Calculated properties

r2SCAN+rVV10 gives the reaction Al(SCH3)* + 2 F* → Al vacancy + AlF2(SCH3)(g) at a top Al atom (originally bonded to 3 O and 3 F) on fluorinated α-Al2O3(0001), with 15.3 F per nm² (1.37 nm² cell) (remark: not checked against measurements) an energy change on desorption of the etch product of 3.90 eV. r2SCAN on HSE06 geometries gives Ca on Hf's site next to interstitial Cu in monoclinic HfO2 (P21/c) (charge 0, spin 1/2, about C1 symmetry, nucleus: Hf with 7 O at 2.05 to 2.22 Å and 1 Cu at 2.58 Å, 2.58 Å from the atom with the most spin) (remark: hardly checked against measurements for such a metal; the isotropic part lacks core polarization) an A_iso(¹⁷⁷Hf) of -5.75 MHz and a dipolar ¹⁷⁷Hf hyperfine coupling constant T (A∥ = a_iso + 2T) of -0.32 MHz. r2SCAN predicts that C trapped at a vacancy of N in Ta4N5 (I4/m) (the lowest of the inequivalent N sites, C next to 5 Ta) has a smallest ħω of the three localized C modes in a rigid host lattice of 61 meV, an energy quantum of the second-highest of the three localised carbon vibrations with the host held fixed of 92 meV and a highest of the three localised-mode energies of carbon (frozen host) of 99 meV. optB86b-vdW on r2SCAN geometries predicts that magnesium diffusing by the vacancy mechanism in orthorhombic titanium monosilicide (Pnma) (substituting for Si, with an Si vacancy partner, cell setting b < c < a) (remark: the same calculation in r2SCAN missed its lab check; an upper bound) has an activation energy of diffusion at a fixed vacancy concentration of 2.74 eV. DD-RSH-CAM gives silicon-site scandium in orthorhombic silicon carbodiimide nitride (Aea2) (remark: less sure for a partly filled d or f shell; this method missed its lab check) a transition level ε(0/-) measured from the VBM of 1.58 eV and a transition level ε(0/-) measured down from the CBM of 5.88 eV. r2SCAN predicts that Mo on Ti's site in rutile TiO2 (P42/mnm) (net spin 0 μB at charge +2 and 1 μB at charge +1) (remark: depends on the cell's size; this method missed its lab check) has a transition level ε(2+/+) measured from the VBM of 1.68 eV and a transition level ε(2+/+) measured down from the CBM of 0.53 eV. r2SCAN+rVV10 predicts that a wurtzite AlN (0001) slab model (space group P63mc, 6 cation layers, no substrate) ((2×2) cell, OH⁻(ads) on the (+) face, H⁺(ads) on the (−) face, 1 of each per 33 Å²) (remark: not checked against measurements; it may have no barrier to the lower form; only metastable) has a mean bond length in cation plane 1 from the P+ surface of 1.899 Å, a mean bond length in cation plane 2 from the P+ surface of 1.865 Å, a mean bond length in cation plane 3 from the P+ surface of 1.855 Å, a mean bond length in cation plane 4 from the P+ surface of 1.844 Å, a mean bond length in cation plane 5 from the P+ surface of 1.843 Å and a mean bond length in cation plane 6 from the P+ surface of 1.841 Å. r2SCAN on r2SCAN+rVV10 geometries predicts that a Zn atom (in C2H5Zn; bonded to C, and to 2 S of the surface) of the adsorbed product of the step S-H* + ZnEt2 → S-ZnEt* + C2H6 on SH- and H-passivated Ge(100)-2×1 (one of each per dimer, SH lining one side of the row and H the other) (adsorbed at a surface density of 0.78 × 10¹⁴ per cm²) (remark: the product may have lower forms) has a net Bader charge of the zinc atom in the ground state of 0.81 e, a net Bader charge of the core-ionized zinc atom, core-hole charge included of 1.30 e and a number of electrons gained by the adsorbate on core-hole formation from Bader analysis, which overestimates the charge transfer of 0.35. PBEsol on rescaled r2SCAN geometries gives a helium interstitial in cubic IrAl (Pm-3m) (at 1 bar He, assuming no compound formation) (remark: not checked against measurements; the real crystal is probably full of vacancies, unlike this ideal one) a log₁₀ ceq (dissolved He atoms per host atom, T = 100 °C) of -83.4, a log₁₀ ceq (dissolved He atoms per host atom, T = 400 °C) of -48.9 and a log₁₀ ceq (dissolved He atoms per host atom, T = 800 °C) of -32.8. optB86b-vdW predicts that CdCl₂ on ZrSe₂, parallel, AbC CaB stacking (stacking order: bottom → top, anions: uppercase, in-plane lattices: strained to match) (remark: not checked against measurements) has an electrostatic potential of the top vacuum region relative to the bottom one of 94.0 mV. r2SCAN+rVV10 predicts that the etch step (*N)2SiF2 + HF(g) → (*N)SiF3 + *NH (HF breaking the Si-N back bond; once the site has reacted with 1 HF) on amorphous Si₃N₄ substrate covered with NH₂ at 4.3 per nm² and NH at 4.3 per nm² (cleavage of the 1.72 Å bond of the Si initially coordinated by F at 1.59 and 1.60 Å and N at 1.72 and 1.73 Å, cell area 1.16 nm²) (remark: this method missed its lab check on barriers; its edge-sharing tetrahedra may be unusually reactive; one patch of a glass that a learned potential made; one site of one small amorphous model; the surface is metastable, as it has a lower form) has an intrinsic activation barrier (referenced to the adsorbed reactants) of 1.38 eV, an E(TS) − E(separated reactants) of 0.55 eV and a back-reaction barrier of 1.62 eV. HSE06 gives a Si vacancy near the interface of SiO2 on 4H-SiC(11-20) (0.7 Å into the 4H-SiC from interface 1, at a site bonded to 3 C + 1 O) (remark: one site in one model; the defect moves or rebonds away from this site; includes a wider rearrangement of the stack; its rebonding leaves an atom further out short of a bond; this method missed its lab check; includes rebonding) a ΔQ = (Σ mi ΔR_i²)^½ between charge states +1 and -1 of 12.6 amu^½ Å. rev-vdW-DF2//r2SCAN+rVV10 predicts that the reaction O-Ni(iPr-amd)* + H2 → O-NiH* + HiPr-amd (co-reactant's ligand exchange; following O-H* + Ni(iPr-amd)2 → O-Ni(iPr-amd)* + HiPr-amd; the grafted Ni is bonded to one O and one OH of the surface; iPr-amd = N,N'-diisopropylacetamidinato) on α-cristobalite SiO₂(101) with 4.9 Q3 silanols (single Si-OH) per nm² (cell cross-section 1.63 nm² parallel to the surface) (remark: r2SCAN+rVV10 missed its lab check on barriers; a spin crossing wasn't calculated; the reference surface isn't in its lowest form; the reference surface relaxed to a lower form; the saddle may be that of another motion; the surface has already gained unpaired spins) has a transition-state energy relative to the adsorbed state of 0.37 eV. PBEsol at r2SCAN's lattice gives a sulfur–sulfur defect pair (S_C–S_C) in diamond (carbon) (charge +1, C2h symmetry, atom: the other of the defect's two S, with 3 C and 1 S as neighbours) a highest local vibrational mode (LVM) frequency with only this atom allowed to move of 774 cm⁻¹. ωB97M-V//ωB97X-D3(BJ) predicts that the gas-phase reaction NbCl₅ + CH₃SH → Nb(CH₃S)Cl₄ + HCl has an Eckart transmission coefficient for the highest-energy transition state at 100 °C of 1.2, an Eckart transmission coefficient for the highest-energy transition state at 200 °C of 1.1, an Eckart transmission coefficient for the highest-energy transition state at 300 °C of 1.1 and an Eckart transmission coefficient for the highest-energy transition state at 400 °C of 1.1. harmonic transition-state theory on rev-vdW-DF2 gives HCl* + O* → OH* + Cl* on Ru(0001) predosed to 9.8 O per nm² (1.02 nm² of surface per periodic cell) (remark: this method missed its lab check on clean surfaces' barriers) a 200 °C forward rate constant per site at unit coverages, log10(k/s⁻¹) of 11.9, a 300 °C forward rate constant per site at unit coverages, log10(k/s⁻¹) of 12.1, a 400 °C forward rate constant per site at unit coverages, log10(k/s⁻¹) of 12.2 and a log10 of the reverse rate constant in s⁻¹ at 300 °C, per site at unit coverages of 6.7. r2SCAN gives an O atom (bonded to 2 In, 1 Ga and 1 Zn; 3.21 Å from the defect) at an O vacancy holding one H (charge +1; as H on metal; the missing O was bonded to 2 Ga and 1 Zn; nearest metals Zn at 1.6 Å, Ga at 1.7 Å, Ga at 3.1 Å, Ga at 3.1 Å and Ga at 3.3 Å) in amorphous In-Ga-Zn oxide (In:Ga:Zn = 1:4:1) (remark: not checked against measurements; a learned potential made the glass; without the cell's charged background, about 0.2 eV higher per unit of positive charge; with the core hole its sign may differ) an initial-state contribution to the O 1s binding energy shift from the average over O atoms in the defect-free film of 0.18 eV and an O 1s BE shift (initial state only, same atom, defective minus pristine) of 0.07 eV. HSE06 (partly with r2SCAN force constants) + T-matrix and Boltzmann transport predicts that indium-site strontium in rhombohedral indium gallium zinc oxide (R3m) (ordered host, 1×10²⁰ defects per cm³ in charge state -1, excluding free-carrier scattering) (remark: the same calculation in r2SCAN missed its lab check on dopants that give free carriers; the real, disordered material conducts heat much less well) has an average phonon-defect relaxation rate 1/τ at 0.5 THz, mass mismatch only of 0.00084 ns⁻¹, an average phonon-defect relaxation rate 1/τ at 1 THz, mass mismatch only of 0.013 ns⁻¹, an average phonon-defect relaxation rate 1/τ at 1.5 THz, mass mismatch only of 0.074 ns⁻¹, an average phonon-defect relaxation rate 1/τ at 2 THz, mass mismatch only of 0.20 ns⁻¹, an average phonon-defect relaxation rate 1/τ at 3 THz, mass mismatch only of 9.7 ns⁻¹ and an average phonon-defect relaxation rate 1/τ at 4 THz, mass mismatch only of 4.6 ns⁻¹. r2SCAN-D4/SMD//B3LYP-D4 predicts that Si–H bond oxidation in SiH(OH)₂-H by aqueous H₂O₂ (3 additional explicit water molecules, 1 M etchant, single-step oxidation) (remark: this method missed its lab check) has a Gibbs free energy of the reactant complex relative to the separated reactants at 25 °C of 14.4 kJ mol⁻¹, a Gibbs energy of activation Δ‡G at 25 °C referenced to the separated reactants (Si–O and H–O bond making, Si–H and O–O bond breaking) of 83.7 kJ mol⁻¹ and a relative free energy of the product complex (PC) at 25 °C, with the sum of the isolated reactants set to zero of -442.1 kJ mol⁻¹. PBE0-D3(BJ)//ωB97X-D3(BJ) predicts that Mn(CF₃)(CO)₃⁻ formation through loss of neutral CO in DEA to gaseous Mn(CF₃)(CO)₄ (remark: not checked against measurements; the double hybrid and the other functionals disagree) has a thermodynamic energy threshold E_thr at 0 K of -0.77 eV. r2SCAN+rVV10 gives the band of the rock of GeH3 bonded to Si (mixed with the motion of the slab's own bonds; 2 modes per cell) at the reacting site after the step Ge2H6(g) → GeH3* + GeH3* (at the two atoms of one dimer (bare Si and bare Sn)) on (001) face of silicon (2×1 structure, rest of the surface covered with H) (cell covering 2.4 square nanometres) (remark: not checked against measurements; the product may have lower forms) an IIR per cell (E ⊥ surface) of 1.5 km/mol. PBE0-D3(BJ)/SMD//B3LYP-D4 with no outer waters predicts that the aqueous conversion of [Hf(H3SiO4)2(H2O)6]²⁺ (dodecahedral, singlet, ligand bound by 2 O, protonated at O ×6) to [Hf(H3SiO4)2(H2O)5]²⁺ (pentagonal bipyramidal, singlet, ligand bound by 2 O, protonated at O ×6) (balanced by liquid water; ligand, in any protonation state: silicate) (remark: not checked against measurements) has a standard Gibbs energy change (ΔG°, 25 °C) of -22.4 kJ mol⁻¹. r2SCAN gives interstitial Sn in amorphous ZrB₂ (seeded in the largest open-volume sites and relaxed, site-averaged) (remark: a learned potential made the glass) an atoms-in-molecules (AIM) charge on Sn in its relaxed site of -0.27 e, a Bader volume of Sn at its equilibrium site of 21.3 Å³, an on-site magnetic moment of tin in its relaxed configuration of 0 μ_B and a shortest Sn–X distance (X = any atom), relaxed geometry of 2.35 Å. ωB97X-D3(BJ) gives the transition state for the gas-phase protolysis reaction WCl₂F₄ + HCl → WCl₃F₃ + HF (singlet pathway) a r_H–F (forming bond) of 1.22 Å and a MBO of the forming H–F bond of 0.34.